| Crystal | System | Functional | Remark | Thermodynamic threshold energy at 0 K [eV] |
|---|---|---|---|---|
| gas-phase dissociative ionization e⁻ + NbO(OMe) → NbO + OCH3⁺ (rearranged) + 2 e⁻ | - | PBE0-D3(BJ)//ωB97X-D3(BJ) | not checked against measurements | 11.34 |
| the gas-phase ion-pair formation e⁻ + PH2Me → PH2⁻ + CH3⁺ + e⁻ | - | B2GP-PLYP-D3(BJ)//ωB97X-D3(BJ) | not checked against measurements | 11.59 |
| dissociative ionization of gaseous SeO2Cl into SeO2 + Cl⁺ + 2 e⁻ by electron impact | - | B2GP-PLYP-D3(BJ)//ωB97X-D3(BJ) | not checked against measurements | 13.32 |
| gas-phase OH⁺ formation via e⁻ + Se(OH)2 → Se(OH) + OH⁺ + 2e⁻ | - | CCSD(T)//ωB97X-D3(BJ) | not checked against measurements | 15.82 |
| the gas-phase ion-pair formation e⁻ + Rh(OAc)2 → Rh(OAc)⁺ + OAc⁻ + e⁻ | - | B2GP-PLYP-D3(BJ)//ωB97X-D3(BJ) | not checked against measurements | 8.72 |
| gas-phase ion-pair formation e⁻ + Me2S → SMe⁻ + CH3⁺ + e⁻ | parent molecule: dimethyl sulfide | ωB97M-V//ωB97X-D3(BJ) | not checked against measurements | 11.05 |
| dissociative electron attachment to gas-phase Mo(PF3)2 producing Mo(PF3)⁻ and PF3 | - | ωB97M-V//ωB97X-D3(BJ) | not checked against measurements; a ground state's spin is unsure; spin-contaminated | 0.46 |
| dissociative ionization of gaseous Mo(C2H4)(CO)3 to Mo(C2H4)(CO)2⁺ + CO + 2e⁻ by electron impact | - | ωB97M-V//ωB97X-D3(BJ) | not checked against measurements; far from the other functionals; a ground state's spin is unsure | 8.74 |
| the gas-phase dissociative electron attachment e⁻ + Hf(iPr)Cl3 → HfCl3⁻ + iPr | - | B2GP-PLYP-D3(BJ)//ωB97X-D3(BJ) | not checked against measurements | 1.75 |
| IrH⁻ + CO⁺ ion-pair channel of gas-phase IrH(CO) under electron impact | - | CCSD(T)//ωB97X-D3(BJ) | not checked against measurements | 15.03 |
| gas-phase dissociative electron attachment e⁻ + Ga(OEt)3 → Ga(OEt)2 + OEt⁻ | - | PBE0-D3(BJ)//ωB97X-D3(BJ) | not checked against measurements | 2.03 |
| dissociative electron attachment to gas-phase WCl3(NH2) yielding Cl⁻ and WCl2(NH2) | - | r²SCAN-D4//ωB97X-D3(BJ) | not checked against measurements | 0.32 |
| gas-phase dissociative electron attachment e⁻ + Si(OMe)3(OAc) → Si(OMe)2(OAc)⁻ (rearranged) + OCH3 | - | ωB97M-V//ωB97X-D3(BJ) | not checked against measurements | 3.33 |
| dissociative electron attachment to gas-phase POBr2 yielding O⁻ and PBr2 | - | r²SCAN-D4//ωB97X-D3(BJ) | not checked against measurements | 3.53 |
| gas-phase ion-pair dissociation e⁻ + GeClI → GeI⁺ + Cl⁻ + e⁻ | - | PBE0-D3(BJ)//ωB97X-D3(BJ) | not checked against measurements | 7.67 |
| dissociative electron attachment to gas-phase ZnClBr yielding Cl⁻ and ZnBr | - | ωB97M-V//ωB97X-D3(BJ) | not checked against measurements | 0.79 |
| dissociative electron attachment to gas-phase MoHF5 yielding F⁻ and MoHF4 | - | CCSD(T)//ωB97X-D3(BJ) | not checked against measurements; some of this molecule's thresholds have a large triples correction | 0.03 |
| gas-phase dissociative ionization e⁻ + RuMe(CO) → RuMe + CO⁺ + 2 e⁻ | - | B2GP-PLYP-D3(BJ)//ωB97X-D3(BJ) | not checked against measurements | 16.30 |
| gas-phase AsH3⁺ formation via e⁻ + GaH2(AsH3) → GaH2 + AsH3⁺ + 2e⁻ | - | r²SCAN-D4//ωB97X-D3(BJ) | not checked against measurements | 10.16 |
| gas-phase ion-pair dissociation e⁻ + SiF(OH)3 → Si(OH)3⁺ + F⁻ + e⁻ | - | B2GP-PLYP-D3(BJ)//ωB97X-D3(BJ) | not checked against measurements | 10.30 |
| the gas-phase dissociative electron attachment e⁻ + GaMe2Et → GaMeEt⁻ + CH3 | - | B2GP-PLYP-D3(BJ)//ωB97X-D3(BJ) | not checked against measurements | 2.19 |
| the gas-phase dissociative ionization e⁻ + Te(tBu)2 → Te(tBu)⁺ + tBu + 2 e⁻ | - | r²SCAN-D4//ωB97X-D3(BJ) | not checked against measurements | 9.52 |
| the gas-phase dissociative ionization e⁻ + AgCl(C2H4) → Ag(C2H4)⁺ + Cl + 2 e⁻ | - | B2GP-PLYP-D3(BJ)//ωB97X-D3(BJ) | not checked against measurements | 10.21 |
| gas-phase dissociative electron attachment e⁻ + SnCl3(OiPr) → SnCl3⁻ + OiPr | - | B2GP-PLYP-D3(BJ)//ωB97X-D3(BJ) | not checked against measurements | -0.90 |
| the gas-phase dissociative electron attachment e⁻ + WOCl3 → WOCl2 + Cl⁻ | - | PBE0-D3(BJ)//ωB97X-D3(BJ) | not checked against measurements; a ground state's spin is unsure | 0.26 |
| gas-phase dissociative ionization e⁻ + GeCl3(StBu) → GeCl3 + StBu⁺ (rearranged) + 2 e⁻ | - | PBE0-D3(BJ)//ωB97X-D3(BJ) | not checked against measurements | 9.32 |
| the gas-phase dissociative electron attachment e⁻ + AuCl(PF3) → AuCl⁻ + PF3 | - | r²SCAN-D4//ωB97X-D3(BJ) | not checked against measurements | 0.37 |
| the gas-phase ion-pair formation e⁻ + NbOF → NbF⁺ + O⁻ + e⁻ | - | PBE0-D3(BJ)//ωB97X-D3(BJ) | not checked against measurements | 13.27 |
| N⁺ + P + 2e⁻ channel in the electron ionization of gas-phase PN | parent molecule: phosphorus mononitride | B2GP-PLYP-D3(BJ)//ωB97X-D3(BJ) | not checked against measurements | 20.64 |
| the gas-phase dissociative electron attachment e⁻ + HfH3(SH) → HfH2(SH)⁻ (rearranged) + H | - | CCSD(T)//ωB97X-D3(BJ) | not checked against measurements | -0.13 |
| the gas-phase dissociative ionization e⁻ + SeMe(iPr) → Se(iPr) + CH3⁺ + 2 e⁻ | - | ωB97M-V//ωB97X-D3(BJ) | not checked against measurements | 12.36 |
| loss of a neutral In atom on electron ionization of gaseous In(NH2) to leave NH2⁺ and 2 free electrons | - | PBE0-D3(BJ)//ωB97X-D3(BJ) | not checked against measurements | 14.04 |